Calculated properties

O-vacancy defect near the interface of an amorphous Al2O3 film on amorphous In3GaZn2O8, 0.6 Å into the amorphous In3GaZn2O8 from interface 2, total charge 0, reaction: the O vacancy + H2 → 2 H on its cations | r²SCAN + harmonic transition-state theory (remark: one path at one site in one model; more than one step, with one saddle converged; the products have a lower arrangement; a lower spin state wasn't relaxed; only H's modes are counted; no tunnelling; not checked against measurements) | ratio of reverse rate constants for H and D, kr(H)/kr(D), at 125 °C 1.8 | ratio of reverse rate constants for H and D, kr(H)/kr(D), at 400 °C 1.6
α-cristobalite SiO2(101) with 4.9 single silanols per nm², gain peak (mostly the O-H stretch of OH bonded to Si) in the infrared difference spectrum (after less before, reacting groups only, field normal to the surface, 20 cm-1 line width) of the step O-SiH2I* + H2O → O-SiH2(OH)* + HI (earlier: SiH2I2 binds at O-H and loses I as HI), 1.6 nm² cell | r²SCAN+rVV10 (remark: not checked against measurements; the product may have lower forms) | increase in infrared intensity per cell (equivalent single line of the same height) 7.0 km/mol
a-InGaZnO4 (cooling rate 3 K/ps), O atom (bonded to 1 In and 2 Ga; to 1 In, 2 Ga and 1 Zn without the defect; 3.84 Å from the defect) at interstitial H (charge -1; as a hydroxyl; nearest metals Ga at 2.4 Å, In at 2.6 Å, Ga at 2.7 Å, Ga at 2.9 Å and Zn at 3.1 Å) | r²SCAN (remark: not checked against measurements; a learned potential made the glass; metals trap two of the electrons, and in HSE06 such forms are almost never as stable as charge +1; without the cell's charged background, about 0.2 eV higher per unit of positive charge; with the core hole its sign may differ) | initial-state chemical shift of the O 1s binding energy from its mean in the defect-free film -0.31 eV | initial-state O 1s core-level shift (CLS) from the same atom's binding energy in the pristine structure -0.60 eV
adsorbed N2H4 on the O-terminated TiN(111) surface, where O fully occupies the next N layer and every third O carries one H, coverage 1.08 × 10¹⁴ cm⁻², molecular state | vdW-DF2 (remark: not checked against measurements; an idealized termination; at best metastable, as a reacted form is lower in r2SCAN+rVV10) | binding energy to the surface (negative if bound) -0.72 eV
Si(100) 2×1 with both atoms of every dimer bearing one F, etch step (*Si)2(*SiF)Si• + ClF3(g) → (*Si)2(*SiF)SiF + ClF2(g) (the dangling bond taking F from ClF3), 1.18 nm² supercell | RPBE//r²SCAN+rVV10 (remark: not checked against measurements) | adsorption energy before reaction (negative if bound) 0.12 eV
the Σ89 (13 3 0)[001] symmetric tilt grain boundary in bcc Mo | PBEsol + Landauer transport (remark: the same calculation in r2SCAN missed its lab check) | specific resistance (resistance × area) 0.706 fΩ m² | average reflection probability R 47.3 % | Landauer conductance per unit area 0.6700 ×10¹⁵ S/m²
unmodified ruthenium (0001), ordered monolayer of the alkyne C14H26 (R-C≡CH → RCC* + ½ H2, R = dodecyl), surface density 4.54 molecules per nm², 2 in each cell | rev-vdW-DF2 | N_gauche in the tails 0 per cell | number of adsorbate–surface bonds averaged over the molecules 6 per molecule | mean bonding distance between carbon in the molecule and ruthenium in the surface 2.19 Å
amorphous In-Ga-Zn oxide (In:Ga:Zn = 5:1:3), O atom (bonded to 3 In and 1 Zn; 2.69 Å from the defect) at an O vacancy holding two H (charge +2; as one H on metal and a hydroxyl; the missing O was bonded to 3 In and 1 Ga; nearest metals Ga at 1.8 Å, In at 2.3 Å, In at 2.3 Å, In at 2.3 Å and In at 3.5 Å) | r²SCAN (remark: not checked against measurements; a learned potential made the glass; without the cell's charged background, about 0.2 eV higher per unit of positive charge; with the core hole its sign may differ) | initial-state chemical shift of the O 1s binding energy from its mean in the defect-free film 0.37 eV | initial-state O 1s core-level shift (CLS) from the same atom's binding energy in the pristine structure 0.53 eV
amorphous 4:1:1 indium-gallium-zinc oxide, O atom (neighbours Ga at 1.87 Å (which has 5 O), In at 2.08 Å (6 O), In at 2.14 Å (5 O); 2.56 Å from the defect) at an O vacancy (charge 0; the missing O was bonded to 3 In and 1 Zn; nearest metals In at 1.7 Å, In at 2.1 Å, Zn at 2.3 Å, In at 2.4 Å and Zn at 3.3 Å) | LAK on r²SCAN geometries (remark: such values missed their lab check; a learned potential made the glass; it may ionize in a larger cell) | ¹⁷O quadrupolar coupling constant C_Q 4.46 MHz | asymmetry ηQ of the quadrupole coupling tensor 0.82
YAu3 (Pmmn), r2SCAN structure, axes a < c < b | LAK + Boltzmann transport with a constant relaxation time (remark: the same calculation in r2SCAN missed its lab check on Hall coefficients for a constant mean free path; the mean Hall coefficient's sign depends on the scattering that is assumed) | ordinary low-field Hall coefficient RH for B ∥ a at 295 K (negative for electrons) -3.51 ×10⁻¹⁰ m³/C | low-field Hall coefficient R0 for H ∥ b at T = 295 K -3.06 ×10⁻¹⁰ m³/C | ordinary part of the weak-field Hall coefficient at 295 K for H//c (RH < 0 if electron-like) 1.20 ×10⁻¹⁰ m³/C | ordinary Hall coefficient R0 in the weak-field limit at 295 K, averaged over directions (negative for electron-like carriers) -1.79 ×10⁻¹⁰ m³/C
single rhodium atom supported on bare α-Al2O3(0001), prior to any reaction with the substrate | rev-vdW-DF2 (remark: the same calculation in r2SCAN+rVV10 missed its lab check) | energy gain on adsorption of an isolated atom, E(slab) + E(free atom) − E(adatom/slab) 2.30 eV
CH3C(C)O adsorbed on Ir(111) | rev-vdW-DF2 (remark: this method missed its lab check) | formation energy referenced to gas-phase CH4, H2O and H2 2.83 eV